- thermal Ru ALD on Ru(101̄5) using a Ru(EtCp)2/O₂/H₂ pulse sequence, doses: 10 Pa for 2 s then 100 Pa for 10 s then 100 Pa for 10 s, with 5 s purges: a mean-field microkinetic model on optB88-vdW//rev-vdW-DF2 (worse than guessing on published processes) (remark: this model missed its lab check; every site acts as a step edge in the model; the precursor already loosens a ligand as it lands; the model has no sink for the precursor's carbon, so any that stays limits growth; no growth of Ru; that may be false, as this functional puts deposition too far uphill) net Ru growth per cycle (100 °C) 0.00 atoms/nm²